First-principles data

| crystal | system | functional | remark | log10 of the uptake rate on bare Si over that on SiO2 (400 °C) | log10 of the uptake rate on bare Si over that on SiO2 (500 °C) |
|---|---|---|---|---|---|
| bare (100)-oriented Si substrate with p(2×2)-ordered buckled dimers vs. an a-SiO2 substrate with 4.1 surface OH groups/nm² | initial uptake of methylsilane with no inhibitor, 10 Pa precursor partial pressure | transition-state theory on r²SCAN+rVV10 (no better than guessing on published processes) | this method missed its lab check on sticking probabilities; first steps on ideal surfaces, not a film's selectivity; one patch of a glass that a learned potential made; the slab has a lower form; this approach missed its lab check on selectivity; uptake on bare Si may be too low | 9.8 | 8.5 |